Simulation summary

r²SCAN+rVV10 on r²SCAN geometries gives the recoil ejection of HfF4 from the surface of rearranged form of amorphous HfO2 with F, then modified (O replaced by 2 F: 2.5 per nm²) (kick along the outward normal to the group HfF4 as a whole with ligands that it shared with its neighbours, which has 1 Hf-F, 1 Hf-O and 3 F-Hf bonds to the surface and whose Hf lies 1.86 Å below the highest atom, 1.19 nm² cell at 0 K) (remark: not checked against measurements; a learned potential made the glass) a frozen-atom removal energy (to take neutral HfF4 far away with every atom frozen) of 12.04 eV.